r²SCAN+U predicts that monoclinic CuMnO2 has a me* at 2° from c of 0.97 m0, a me* along b of 0.99 m0 and a conduction-band effective mass 2° off the bc-plane normal of 2.3 m0. r2SCAN predicts that KNaTeO4 [P21/m] has a me* along b of 0.60 m0, a conduction-band effective mass 5° off the bc-plane normal of 0.68 m0 and a me* at 5° from c of 0.74 m0. r2SCAN gives Be4H7Cl [Pmn21] a me* along a of 0.45 m0, a me* along b of 0.76 m0 and an electron effective mass along [001] of 1.1 m0. r2SCAN predicts that As2CuO8Sr2 [C2/m, no. 12] has a me* along b of 4.5 m0 and a me* along a of 10 m0. r²SCAN+rVV10 gives C5H5AgN2O4 [C2/c, no. 15] a me* along b of 7.0 m0, a me* at 9° from [10−1] of 10 m0 and a me* at 16° from [101] of 14 m0. r²SCAN+rVV10 gives AlCl5Cu [C2/c, no. 15] a conduction-band effective mass 8° off the bc-plane normal of 1.3 m0 and a me* at 8° from c of 3.1 m0. r2SCAN predicts that As2BaO8Ti [C2/m, no. 12] has a me* along b of 0.90 m0 and a me* along a of 1.7 m0. r2SCAN gives O9Sr4Ta2 [P-3c1, no. 165] a conduction-band effective mass parallel to the ab plane of 0.69 m0 and an electron effective mass along [001] of 0.61 m0. r²SCAN+U gives Ac2CoCuO6 [C2/m, no. 12] a conduction-band effective mass at 2° from the normal to the (001) plane of 0.57 m0, a me* along b of 0.58 m0 and an electron effective mass at 2° from the a axis of 1.9 m0. r²SCAN+rVV10 predicts that As2Ge2Se5 [P-3m1, no. 164] has a conduction-band effective mass parallel to the ab plane of 0.13 m0 and an electron effective mass along [001] of 0.78 m0. r²SCAN+rVV10 gives Cs3TbTe6Tm2 [C2/m, no. 12] a me* along b of 0.39 m0, a me* along a of 0.40 m0 and an electron effective mass perpendicular to the ab plane of 0.58 m0. r2SCAN predicts that TlRa2BiO6 [I4/m] has a conduction-band effective mass parallel to the ab plane of 0.82 m0 and an electron effective mass along [001] of 0.66 m0. r²SCAN+rVV10 predicts that C12H22N10O8 [P-1, no. 2] has a me* along a of 0.77 m0. r²SCAN+rVV10 predicts that monoclinic sodium yttrium chloride has an electron effective mass at 17° from the a axis of 5.1 m0, a conduction-band effective mass at 17° from the normal to the (001) plane of 11 m0 and a me* along b of 15 m0. r2SCAN gives HgMgO2 [C2/c, no. 15] a conduction-band effective mass 5° off the bc-plane normal of 0.29 m0, a me* along b of 0.83 m0 and a me* at 5° from c of 0.88 m0. r²SCAN+rVV10 gives CsHo3Te5 [Pnma, no. 62] a me* along b of 0.21 m0, an electron effective mass along [001] of 0.35 m0 and a me* along a of 9.2 m0. r²SCAN+rVV10 predicts that C22H20N2O18U2 [P-1, no. 2] has an electron effective mass at 6° from the a axis of 9.3 m0 and an effective electron mass at 12° to the b* axis of 28 m0. r2SCAN predicts that C7Cs3Cu2N7S7Sr [I-42m, no. 121] has a conduction-band effective mass parallel to the ab plane of 2.1 m0. r2SCAN predicts that BBaBe2F3O3 [P6_3, no. 173] has a conduction-band effective mass parallel to the ab plane of 0.79 m0 and an electron effective mass along [001] of 0.43 m0. r²SCAN+U gives KNiFe(PO4)2 [P21/c] a conduction-band effective mass along the [10−1] axis of 43 m0. r²SCAN+rVV10 predicts that Li3Sr2PaSe6 [C2/m] has an electron effective mass at 10° from the a axis of 35 m0 and a me* along b of 46 m0. r²SCAN+rVV10 predicts that AlCl5 [Cm, no. 8] has a conduction-band effective mass at 7° from the normal to the (001) plane of 0.47 m0, a me* along b of 2.6 m0 and an electron effective mass at 7° from the a axis of 5.0 m0. r²SCAN+rVV10 predicts that PtH14C10O4 [P-1] has a me* at 14° from [101] of 2.2 m0, a me* at 12° from [11−1] of 3.7 m0 and a me* at 4° from [1−10] of 9.2 m0. r²SCAN+rVV10 predicts that Cl6PdZn2 [C2/c, no. 15] has a conduction-band effective mass 6° off the bc-plane normal of 3.0 m0 and a me* at 6° from c of 5.0 m0. r²SCAN+rVV10 gives AgCl8PbSr2 [P-1, no. 2] a me* at 5° from [1−10] of 6.7 m0 and a conduction-band effective mass at 12° from the normal to the (001) plane of 22 m0. r2SCAN gives lithium copper pyrophosphate [C2/c, no. 15] a me* at 15° from c of 42 m0 and a conduction-band effective mass 15° off the bc-plane normal of 50 m0. r2SCAN gives RaPb(BO3)2 [R-3] a conduction-band effective mass parallel to the ab plane of 0.63 m0 and an electron effective mass along [001] of 2.2 m0. r2SCAN predicts that BiFO2Zn [P4mm, no. 99] has a conduction-band effective mass parallel to the ab plane of 0.35 m0 and an electron effective mass along [001] of 0.54 m0. r²SCAN+rVV10 gives C18H14OS2 [P-1, no. 2] a me* at 2° from [110] of 2.0 m0, a me* at 3° from [1−10] of 2.6 m0 and a conduction-band effective mass at 2° from the normal to the (001) plane of 49 m0. r2SCAN predicts that CdCu2S2Se2Si [Fmm2, no. 42] has a me* along b of 0.18 m0, a me* along a of 0.19 m0 and an electron effective mass along [001] of 0.20 m0. r2SCAN gives MgSiSr [P6_3/mmc, no. 194] a conduction-band effective mass parallel to the ab plane of 0.16 m0 and an electron effective mass along [001] of 0.85 m0. r2SCAN predicts that Cs3Mo3NdO12 [Pnma, no. 62] has a me* along b of 2.4 m0.